We ran r2SCAN meta-GGA on Ti2V2Au6N3 (space group #166) and found that its crystal density is 13.40 g/cm³, its E_compound − E_competing phases is 5 meV per atom, its cohesive energy is 4.97 eV atom⁻¹ and its total DOS at the Fermi energy is 0.32 per eV per atom.

We ran r2SCAN meta-GGA on MgCrN2 (space group #15) and found that its net magnetic moment μ is 0.50 Bohr magnetons per atom.

We ran r2SCAN meta-GGA on the (001) surface of Ni2CuZn2Ga (space group P4/mmm) (no spin) and found that its E_surf is 1.54 J/m².

When Li2MoTe2 (11-26) (space group #167) is calculated with r2SCAN+rVV10, the E_surf is 0.38 J/m².

When YBiSc2(BO3)4 (0001) (space group #148) is calculated with r2SCAN meta-GGA, the E_surf is 0.81 J/m².

When the (11-20) surface of CoSc2AsI2 (space group P3m1) (no spin) is calculated with r2SCAN+rVV10, the E_surf is 0.86 J/m².

When MgHfN2 (100) (space group #141) is calculated with r2SCAN meta-GGA, the E_surf is 1.39 J/m².

When Na2PdTiO4 (space group I4/mmm) is calculated with r2SCAN+U, the calculated VBM–CBM gap is 0.00 eV.

We ran r2SCAN+D4 on GaSi4Te (space group #160) and found that its B0 is 47 GPa.

When Pt2ZnAl (space group #139) is calculated with r2SCAN+rVV10, the B0 is 213 GPa.

We ran r2SCAN meta-GGA on Ni5Cd2GeB2 (110) (space group #127) (slab: large) and found that its r2SCAN-calculated hydrogen adsorption energy ΔE_H is -0.26 eV, its energy of adsorption of CO (r²SCAN meta-GGA) is -1.25 eV and its r2SCAN adsorption energy of H relative to that of CO is 0.99 eV.

When LuYO2(O2) (space group #8) is calculated with r2SCAN meta-GGA, the B0 is 165 GPa.

We ran r2SCAN+U on MgNi7Si4O16 (10-14) (space group #166) and found that its E_surf is 1.60 J/m².

When Sr2Ca4Mn5TiO18 (space group #147) is calculated with r2SCAN+U, the B0 is 192 GPa.

We ran r2SCAN meta-GGA on the (511) surface of MnFe2Al2 (space group Cmmm) and found that its work function φ is 4.60 eV.

We ran HSEsol on monoclinic Ag3VO4 and found that its net magnetic moment μ is 0.00 Bohr magnetons per atom.